Calculated properties

Li₂PbSnBi₄Sb₂ (No. 160) was studied in r2SCAN+rVV10, where its shear modulus equals 20 GPa and its Young's modulus equals 50 GPa.

Within r²SCAN, δ-Sb₂Te is found to have a magnetic moment of 0.00 μB/atom.

Within r²SCAN, orthorhombic Ca₂Si is found to have a magnetic moment of 0.00 μB/atom.

Within r2SCAN+rVV10, InSn₃As (No. 9) is found to have a density of 5.61 g/cm³, an energy above competing phases of 97 meV/atom, a cohesive energy of 3.27 eV/atom and a states at Fermi level of 0.00 per eV per atom.

Within r2SCANh, Cd₂Nb₂O₇ (No. 227) is found to have a formation energy of -2.36 eV/atom.

Rh2SiSe3 (Pm) was studied in r2SCAN+rVV10, where its calculated band gap equals 0.00 eV.

Within r²SCAN, Rb₂HfO₃ (No. 36) is found to have a shear modulus of 11 GPa and a Young's modulus of 31 GPa.

Zr₇I₆Br₈ (No. 146) (temperature: 300) was studied in Boltzmann equation in r2SCAN+rVV10, where its mean lattice thermal conductivity at 300 K by the Boltzmann equation in r2SCAN equals 7.25 W/(m K), its lattice thermal conductivity in its worst direction at 300 K by the Boltzmann equation in r2SCAN equals 1.13 W/(m K), its ratio of the best direction's lattice thermal conductivity to the worst's at 300 K by the Boltzmann equation in r2SCAN equals 9.09, its mean width of the phonons, as a share of their frequency, at 300 K by the Boltzmann equation in r2SCAN equals 0.69 % and its share of the lattice thermal conductivity that is tunnelling between modes at 300 K by the Boltzmann equation in r2SCAN equals 1.49 %.